DFT results

GeTiO4 (space group C2, #5) | DFT (PBEsol) (remark: doubtful) | computed VBM–CBM gap: 4.01 eV
lead zinc molybdenum oxide Pb2ZnMoO6 (space group I4/m, #87) | HSE06 hybrid DFT | computed VBM–CBM gap: 2.51 eV
Al4PAsSb2 (space group Cm), +1.5% uniaxial strain along [001] | RS-DDH | computed VBM–CBM gap: 1.42 eV
chromium zirconium selenide Cr4ZrSe8 (space group P-3m1, #164), lattice fixed to that of Cr4TiSe8 | HSE06 hybrid DFT | computed VBM–CBM gap: 0.00 eV
Tl2Te (space group P-3m1), +1.5% biaxial strain in the (0001) plane | DFT (PBEsol) (remark: doubtful: it relaxed to a cell whose proportions differ from the given one's by over 8%) | computed VBM–CBM gap: 0.00 eV
CoPtSe4 (space group P2/m) | r2SCAN+rVV10 | computed VBM–CBM gap: 0.00 eV
scandium hafnium nitride Sc3Hf2N4 (space group R-3m, #166), [0001] axis strained uniaxially by +1% | r2SCAN-L | computed VBM–CBM gap: 0.00 eV
Hf2MnTe4 (space group C2/m) | DFT (PBEsol) | computed VBM–CBM gap: 0.00 eV
Ba2RuFeO6 (space group Fm-3m) | HSE06 hybrid DFT | computed VBM–CBM gap: 1.39 eV
C22H8NiO6S12 (space group P21/c, #14), under 3 GPa pressure | DD-RSH-CAM | computed VBM–CBM gap: 1.02 eV
CIN (space group R3m, #160) | HSE06+D3 | computed VBM–CBM gap: 5.76 eV
IrRu8 intermetallic (space group I4/mmm, #139) | HSEsol | computed VBM–CBM gap: 0.00 eV
vanadium tin selenide VSn2Se6 (space group C2/m, #12), [010] axis strained uniaxially by +1% | HSE06+D3(BJ) | computed VBM–CBM gap: 0.00 eV
C18H10Cl2O2Se2 (space group P-1, #2) | DD-RSH-CAM | computed VBM–CBM gap: 2.75 eV
titanium niobium aluminum carbide TiNb2AlC2 (space group P63/mmc, #194), lattice fixed to that of TiMo2AlC2 | HSE06 hybrid DFT | computed VBM–CBM gap: 0.00 eV
K2TeCl4Br2 (space group I4/mmm) | DD-RSH-CAM | computed VBM–CBM gap: 4.06 eV